Compound & Space group & Case & Method & Remark & Result \\
\hline
splitting of COOH* into CO* and OH* on the silicon-terminated (021) face of ZrSi$_{2}$ (c the shortest axis, b the longest) & - & - & rev-vdW-DF2 & this method missed its lab check; the barrier may be too low, as DFT didn't follow the whole path & energy barrier for the surface reaction from the adsorbed initial state 0.75 eV \\
SiH$_{3}$SiH$_{2}$SiH$_{2}$ on Mo$_{3}$Si(110) with Si termination and an O precoverage of 17.0 per nm² & - & cell cross-section 1.35 nm^2 & rev-vdW-DF2 & the surface itself rearranges; the layer has a lower arrangement that the search missed; the search may have missed a lower arrangement of the layer; may include a further rebuilding of the surface & net Bader charge of the adsorbate 0.57 e; Δφ on adsorption 0.08 eV; highest harmonic wavenumber of the adsorbate 2187 cm^-1 \\
alpha-quartz germanium oxide & - & defect pair of an Al substitutional on Ge and a Hf substitutional on Ge, charge 0, spin 1/2, about C1 symmetry, nucleus: O with 1 Al at 1.81 Å and 1 Hf at 2.03 Å, with the most spin & r2SCAN on HSE06 geometries & HSE06, which gave the structure, may spread the hole too far; in a test radical the isotropic part was over 25% off the all-electron value & ¹⁷O isotropic hyperfine coupling constant -73.5 MHz; axial component of the ¹⁷O hyperfine tensor, (A∥ − A$_{iso}$)/2 -93.4 MHz \\
amorphous Ga2O3 & - & O atom (neighbours Ga at 1.83 Å (which has 4 O), Ga at 1.89 Å (6 O), Ga at 2.07 Å (5 O)), defect-free, quenched sample 7, 1 eV broadening, energy scale calibrated to ZnO's measured peak & r2SCAN with a full core hole & not checked against measurements; a learned potential made the glass & O K-edge σ$_{abs}$ at peak 1 of 3 1.18 Mb; O K-edge absorption cross section at the 2nd of 3 peaks 1.05 Mb; O K-edge XAS peak height (absolute cross section, 3rd of 3 peaks) 0.38 Mb \\
wurtzite GaN & P63mc & B on Ga's site next to interstitial F, charge 0, spin 1/2, about Cs symmetry, nucleus: B with 1 F at 1.38 Å and 3 N at 1.62 to 1.63 Å, part of the defect, 3.38 Å from the atom with the most spin & hybrid DFT (HSE06) & - & ¹¹B quadrupolar coupling constant C$_{Q}$ 0.73 MHz; quadrupolar asymmetry parameter η$_{Q}$ 0.06; net spin within the atom's Voronoi cell 0.011 electrons; net s-electron spin within the atom's projector augmented-wave sphere 0.002 electrons; net p-electron spin within the atom's projector augmented-wave sphere 0.011 electrons \\
gas-phase oxidative addition IrCp + H2O → IrHCp(OH) & - & - & ωB97X-D3(BJ) & - & activation entropy at 298 K and 1 bar relative to the separated reactants on the singlet surface -164.4 J/(mol K); ZPE contribution to ΔH‡ relative to the separated reactants on the singlet surface -0.3 kJ mol⁻¹ \\
amorphous Ga-Zn oxide (Ga:Zn = 5:1) & - & O atom (bonded to 3 Ga; 2.57 Å from the defect) at an O vacancy holding one H (charge -1; as H on metal; the missing O was bonded to 2 Ga and 1 Zn; nearest metals Ga at 1.4 Å, Ga at 1.8 Å, Zn at 2.8 Å, Ga at 3.2 Å and Ga at 3.3 Å) & HSE06 on r2SCAN geometries & such values missed their lab check; a learned potential made the glass; metals trap two of the electrons & ¹⁷O C_Q 6.62 MHz \\
uncharged 180° domain wall in an SnS-type monolayer of Sn2SSe (Sn and S above, Sn and Se below) & - & periodic array of walls, two per 6 cells, starting from a row with the metal above & r2SCAN+rVV10 & not checked against measurements; the wall may be at a saddle, and functionals differ widely & wall line energy γ$_{DW}$ (negative values indicate a preference for stripes) 58.53 meV/Å; max. polar off-centering between DWs divided by the monodomain value 0.98 \\
free-standing Hf$_{0.5}$Zr$_{0.5}$O$_{2}$ slab (parent phase: monoclinic P21/c, orientation: ($\bar{1}$11), cation layers: 6) & - & Hf and Zr on alternating cation planes, unpassivated surfaces, 1 Zn_Hf and 1 V_O per 44 Å² supercell, dopants in the next-to-outermost cation layer & LDA on r2SCAN+rVV10 geometries & the same calculation in r2SCAN+rVV10 missed its lab check & segregation energy from the film center, negative if favorable -0.507 eV per Zn \\
gaseous CrF4 & - & name: chromium tetrafluoride & G0W0@ωB97X-D3(BJ)//ωB97X-D3(BJ) & not checked against measurements & ionization energy of occupied level 1, counted from the highest, degenerate levels grouped 12.8 eV; ionization energy of occupied level 2, counted from the highest, degenerate levels grouped 15.5 eV; ionization energy of occupied level 3, counted from the highest, degenerate levels grouped 15.8 eV; ionization energy of occupied level 4, counted from the highest, degenerate levels grouped 16.5 eV; ionization energy of occupied level 5, counted from the highest, degenerate levels grouped 17.1 eV; ionization energy of occupied level 6, counted from the highest, degenerate levels grouped 17.6 eV \\
•GeO_3 dangling-bond defect in the near-interface region of a nitrided GeO$_{2}$/Ge(001) stack & - & 5.1 Å into the amorphous GeO2 from interface 1, total charge 0, reaction: Ge• + HF → Ge-F + H & RPBE + transition-state theory with a kT/h prefactor & one path at one site in one model; the released atom ends up bonded, not free; not checked against measurements & log10 of the forward rate constant (s⁻¹) from the ZPE-corrected barrier at 125 °C -6.1; log10 of the forward rate constant (s⁻¹) from the ZPE-corrected barrier at 400 °C 1.9; log10(k$_{rev}$/s⁻¹) with zero-point energy correction at 125 °C -5.9; log10(k$_{rev}$/s⁻¹) with zero-point energy correction at 400 °C 2.0 \\
amorphous Hf$_{0.5}$Zr$_{0.5}$O$_{2}$ film on amorphous SiO$_{2}$ & - & Zr atom (bonded to 5 O at 1.88 to 2.31 Å; 4.2 Å from the defect's centre; 2.0 Å into the amorphous Hf0.5Zr0.5O2 from the interface) at an O vacancy (charge +2; 5.6 Å into the amorphous Hf0.5Zr0.5O2 from the interface) in a stack & hybrid DFT (HSE06) & one small model of the interface; includes a wider rearrangement of the stack & IAO partial charge on Zr in the ground state 1.60 e \\
amorphous In$_{2}$O$_{3}$ (a-In$_{2}$O$_{3}$) & - & O atom (neighbours In at 2.11 Å (which has 5 O), In at 2.18 Å (5 O), In at 2.27 Å (6 O), In at 2.27 Å (6 O); 2.71 Å from the defect) at an O vacancy (charge 0; the missing O was bonded to 4 In; nearest metals In at 2.0 Å, In at 2.1 Å, In at 2.3 Å, In at 2.8 Å and In at 3.4 Å), spectrum broadened by 1 eV, photon energies calibrated using the experimental ZnO peak & r2SCAN with a full core hole & not checked against measurements; a learned potential made the glass; the structure isn't a minimum in HSE06; it may ionize in a larger cell & O K-edge σ$_{abs}$ at peak 1 of 3 1.25 Mb; O K-edge absorption cross section at the 2nd of 3 peaks 0.58 Mb; O K-edge XAS peak height (absolute cross section, 3rd of 3 peaks) 0.71 Mb \\
HfO2 & Pca21 & N on O's site next to interstitial H, charge +2, at a 3-fold site of O, C1 symmetry, atom: the defect's N, with 1 H, 1 O and 2 Hf as neighbours & DFT (r2SCAN) & - & largest principal self-force constant with all other atoms frozen 50.1 eV/Å²; on-site IFC (intermediate axis, other atoms fixed) 27.4 eV/Å²; on-site force constant along the softest direction (all other atoms fixed) 19.3 eV/Å² \\
reaction Si$_{3}$H$_{8}$(a) + Br(a) → SiH$_{3}$SiH$_{2}$SiH$_{2}$(a) + HBr(a) on Sc/Si-terminated (010) ScSi (axis setting c < a < b) & - & - & rev-vdW-DF2 & not checked against measurements; an adsorbate has partly split & reaction energy with each species adsorbed separately 2.28 eV \\
wurtzite zinc(II) oxide & P6$_{3}$mc & Os substitutional on Zn, total magnetization (μB): 1 for q = +3, 0 for q = +2 & HISS + one-dimensional multiphonon theory with HSE06 coupling & other routes probably dominate; depends on where the coupling is taken; such values missed their lab check badly, and real capture can be far faster & direct multiphonon electron capture cross-section at room temperature, charge state +3 5.2e-19 cm² \\